DFT results

theta-Al2O3 (C2/m), Sc on Al's site next to a vacancy of Al, in the lowest form on its migration path by PBEsol (remark: a rival form or path lies close; not checked against measurements) => lowest principal value of the elastic dipole (positive if it expands the crystal) (charge -3, Fermi level at the valence band top) -9.1 eV, middle principal value of the elastic dipole (positive if it expands the crystal) (charge -3, Fermi level at the valence band top) 9.4 eV, highest principal value of the elastic dipole (positive if it expands the crystal) (charge -3, Fermi level at the valence band top) 17.4 eV
gallium nitride, pair made of S replacing N and B replacing Ga (S(N)–B(Ga)), most favourable atomic arrangement for each defect charge by HSE06 (remark: not checked against measurements) => lowest principal value of the elastic dipole (positive if it expands the crystal) (charge +1, Fermi level at the valence band top) -3.6 eV, middle principal value of the elastic dipole (positive if it expands the crystal) (charge +1, Fermi level at the valence band top) -2.1 eV, highest principal value of the elastic dipole (positive if it expands the crystal) (charge +1, Fermi level at the valence band top) 5.3 eV
cubic zinc sulphide, pair made of a Zn monovacancy and Na replacing Zn (V(Zn)–Na(Zn)), most favourable atomic arrangement for each defect charge by r²SCAN (remark: the pair may not be bound; not checked against measurements) => lowest principal value of the elastic dipole (positive if it expands the crystal) (charge -3, Fermi level at the valence band top) 1.2 eV, middle principal value of the elastic dipole (positive if it expands the crystal) (charge -3, Fermi level at the valence band top) 2.3 eV, highest principal value of the elastic dipole (positive if it expands the crystal) (charge -3, Fermi level at the valence band top) 3.0 eV
zircon-type hafnium silicate, pair made of P replacing Si and La replacing Hf (P(Si)–La(Hf)), most favourable atomic arrangement for each defect charge by DD-r2SCAN (remark: not checked against measurements) => lowest principal value of the elastic dipole (positive if it expands the crystal) (charge 0) 20.4 eV, middle principal value of the elastic dipole (positive if it expands the crystal) (charge 0) 25.5 eV, highest principal value of the elastic dipole (positive if it expands the crystal) (charge 0) 25.7 eV
rhombohedral LaAlO3 (R-3c), F on O's site next to Mg on Al's site, in its lowest form at each charge by HSE06 (remark: rough, as the host's stress is far from linear; not checked against measurements) => lowest principal value of the elastic dipole (positive if it expands the crystal) (charge 0) 7.3 eV, middle principal value of the elastic dipole (positive if it expands the crystal) (charge 0) 9.3 eV, highest principal value of the elastic dipole (positive if it expands the crystal) (charge 0) 9.9 eV
ZrSiO4 (I41/amd), interstitial C, in the lowest form on its migration path by r²SCAN (remark: a rival form or path lies close; not checked against measurements) => lowest principal value of the elastic dipole (positive if it expands the crystal) (charge -2, Fermi level at the valence band top) 11.3 eV, middle principal value of the elastic dipole (positive if it expands the crystal) (charge -2, Fermi level at the valence band top) 15.5 eV, highest principal value of the elastic dipole (positive if it expands the crystal) (charge -2, Fermi level at the valence band top) 23.0 eV
aluminum nitride, pair made of Mg replacing Al and Mg replacing Al (Mg(Al)–Mg(Al)), most favourable atomic arrangement for each defect charge by HSE06 (remark: not checked against measurements) => lowest principal value of the elastic dipole (positive if it expands the crystal) (charge -1, Fermi level at the valence band top) 2.2 eV, middle principal value of the elastic dipole (positive if it expands the crystal) (charge -1, Fermi level at the valence band top) 19.7 eV, highest principal value of the elastic dipole (positive if it expands the crystal) (charge -1, Fermi level at the valence band top) 20.1 eV
4H-silicon carbide, pair made of a C self-interstitial and Ga replacing Si (C(i)–Ga(Si)), most favourable atomic arrangement for each defect charge by HSE06 (remark: not checked against measurements) => lowest principal value of the elastic dipole (positive if it expands the crystal) (charge +1, Fermi level at the valence band top) 15.5 eV, middle principal value of the elastic dipole (positive if it expands the crystal) (charge +1, Fermi level at the valence band top) 19.4 eV, highest principal value of the elastic dipole (positive if it expands the crystal) (charge +1, Fermi level at the valence band top) 29.7 eV
α-quartz SiO2 (P3221), C on O's site next to C on O's site, in its lowest form at each charge by r²SCAN (remark: the supercell may bias an open shell's anisotropy; depends on the cell's size; not checked against measurements) => lowest principal value of the elastic dipole (positive if it expands the crystal) (charge -1, Fermi level at the valence band top) -7.9 eV, middle principal value of the elastic dipole (positive if it expands the crystal) (charge -1, Fermi level at the valence band top) 1.3 eV, highest principal value of the elastic dipole (positive if it expands the crystal) (charge -1, Fermi level at the valence band top) 4.0 eV
sinoite (disilicon dinitride oxide), pair made of an O monovacancy and C replacing N (V(O)–C(N)), most favourable atomic arrangement for each defect charge by HSE06 (remark: the supercell may bias an open shell's anisotropy; not checked against measurements) => lowest principal value of the elastic dipole (positive if it expands the crystal) (charge 0) -15.0 eV, middle principal value of the elastic dipole (positive if it expands the crystal) (charge 0) -1.4 eV, highest principal value of the elastic dipole (positive if it expands the crystal) (charge 0) 3.0 eV
anatase titanium dioxide, pair made of Y replacing Ti and Al replacing Ti (Y(Ti)–Al(Ti)), most favourable atomic arrangement for each defect charge by r²SCAN (remark: not checked against measurements) => lowest principal value of the elastic dipole (positive if it expands the crystal) (charge -2, Fermi level at the valence band top) 11.9 eV, middle principal value of the elastic dipole (positive if it expands the crystal) (charge -2, Fermi level at the valence band top) 18.1 eV, highest principal value of the elastic dipole (positive if it expands the crystal) (charge -2, Fermi level at the valence band top) 18.9 eV
wurtzite BeO (P63mc), Cd on Be's site next to a vacancy of Be, in the lowest form on its migration path by HSE06 (remark: a rival form or path lies close; not checked against measurements) => lowest principal value of the elastic dipole (positive if it expands the crystal) (charge -2, Fermi level at the valence band top) 18.1 eV, middle principal value of the elastic dipole (positive if it expands the crystal) (charge -2, Fermi level at the valence band top) 32.5 eV, highest principal value of the elastic dipole (positive if it expands the crystal) (charge -2, Fermi level at the valence band top) 35.2 eV
quartz-type germania, pair made of an O monovacancy and S replacing O (V(O)–S(O)), at the lowest point of the migration energy curve by PBEsol (remark: a rival form or path lies close; depends on the cell's size; not checked against measurements) => lowest principal value of the elastic dipole (positive if it expands the crystal) (charge +2, Fermi level at the valence band top) -7.3 eV, middle principal value of the elastic dipole (positive if it expands the crystal) (charge +2, Fermi level at the valence band top) 2.0 eV, highest principal value of the elastic dipole (positive if it expands the crystal) (charge +2, Fermi level at the valence band top) 7.3 eV
bixbyite indium(III) oxide, pair made of an In monovacancy and Ga replacing In (V(In)–Ga(In)), most favourable atomic arrangement for each defect charge by r²SCAN (remark: not checked against measurements) => lowest principal value of the elastic dipole (positive if it expands the crystal) (charge -1, Fermi level at the valence band top) -15.5 eV, middle principal value of the elastic dipole (positive if it expands the crystal) (charge -1, Fermi level at the valence band top) -7.6 eV, highest principal value of the elastic dipole (positive if it expands the crystal) (charge -1, Fermi level at the valence band top) -4.8 eV
silicon, pair made of a Pt substitutional and a Ga substitutional (Pt(Si)–Ga(Si)), most favourable atomic arrangement for each defect charge by DD-r2SCAN => lowest principal value of the elastic dipole (positive if it expands the crystal) (charge +1, Fermi level at the valence band top) 0.0 eV, middle principal value of the elastic dipole (positive if it expands the crystal) (charge +1, Fermi level at the valence band top) 1.5 eV, highest principal value of the elastic dipole (positive if it expands the crystal) (charge +1, Fermi level at the valence band top) 1.5 eV
hafnia (Pca21), pair made of a H interstitial defect and Ta replacing Hf (H(i)–Ta(Hf)), most favourable atomic arrangement for each defect charge by r²SCAN (remark: the supercell may bias an open shell's anisotropy; not checked against measurements) => lowest principal value of the elastic dipole (positive if it expands the crystal) (charge -1, Fermi level at the valence band top) -1.4 eV, middle principal value of the elastic dipole (positive if it expands the crystal) (charge -1, Fermi level at the valence band top) 0.3 eV, highest principal value of the elastic dipole (positive if it expands the crystal) (charge -1, Fermi level at the valence band top) 11.8 eV